Relaxed structures from a DFT study of gaseous Fe(C2Me2)(CO)4; name: (2-butyne)tetracarbonyliron

They can include metastable forms and fragments. An ion may have rearranged or come apart. Learned potentials proposed many of the starting structures.

The neutral form of Fe(C2Me2)(CO)4 (8 C, 1 Fe, 6 H and 4 O atoms, singlet), relaxed in ωB97X-D3(BJ):
19
pbc="F F F"
Fe 0.236 0.341 -1.037
C 1.529 -1.135 1.568
C 0.403 -0.481 0.865
C -0.772 -0.046 0.739
C -2.157 0.234 1.175
H 1.234 -1.446 2.583
H 1.87 -2.024 1.015
H 2.388 -0.451 1.647
H -2.882 -0.256 0.507
H -2.364 1.315 1.143
H -2.329 -0.125 2.203
C 1.84 0.14 -1.819
O 2.866 0.006 -2.309
C -0.312 -1.319 -1.56
O -0.664 -2.37 -1.826
C 0.728 1.915 -0.255
O 1.02 2.871 0.29
C -0.939 1.156 -2.122
O -1.696 1.674 -2.807

The cation of Fe(C2Me2)(CO)4 (8 C, 1 Fe, 6 H and 4 O atoms, charge +1, doublet), relaxed in ωB97X-D3(BJ):
19
pbc="F F F"
Fe 0.351 -0.246 -0.954
C -2.154 -1.183 0.642
C -1.009 -0.274 0.842
C -0.154 0.523 1.221
C 0.726 1.489 1.895
H -1.821 -2.218 0.476
H -2.771 -0.869 -0.212
H -2.781 -1.164 1.547
H 0.307 1.706 2.889
H 0.79 2.433 1.334
H 1.739 1.083 2.029
C 1.911 0.857 -0.963
O 2.832 1.509 -0.962
C 0.525 -1.008 -2.651
O 0.646 -1.46 -3.677
C 1.251 -1.704 -0.161
O 1.786 -2.555 0.348
C -0.756 1.123 -1.636
O -1.418 1.957 -2.006

The anion of Fe(C2Me2)(CO)4 (8 C, 1 Fe, 6 H and 4 O atoms, charge -1, doublet), relaxed in ωB97X-D3(BJ):
19
pbc="F F F"
Fe 2.337 0.016 -0.652
C -2.656 -2.092 0.449
C -2.203 -0.713 0.67
C -1.773 0.407 0.829
C -1.211 1.751 1.004
H -3.014 -2.55 1.385
H -1.821 -2.697 0.064
H -3.477 -2.129 -0.285
H -1.906 2.406 1.554
H -0.261 1.701 1.557
H -0.997 2.206 0.025
C 2.436 0.987 0.836
O 2.447 1.66 1.786
C 3.737 0.031 -1.761
O 4.622 0.076 -2.514
C 1.242 1.055 -1.577
O 0.521 1.741 -2.177
C 1.332 -1.457 -0.6
O 0.646 -2.397 -0.592
